| compound | space group | method | G-modulus [GPa] | tensile modulus [GPa] |
|---|---|---|---|---|
| orthorhombic Cr₂MnC₂ | No. 63 | r2SCAN | 134 | 335 |
| trigonal Ta₃W₁₂MoN₂₄ | No. 162 | r2SCAN | 196 | 474 |